Computed values

Task: estimate the RPBE//r2SCAN+rVV10 result for the removal of one surface atom as InBr3(g) on Br/InP(110) with 12.2 Br atoms nm⁻² adsorbed on the originally clean surface (1.47 nm² cell) (remark: not checked against measurements; a rebuilt layer, which a real surface needn't reach; an upper bound).
Answer: E_rem, lowest value among the sites found, any ligands sourced from the surface 0.07 eV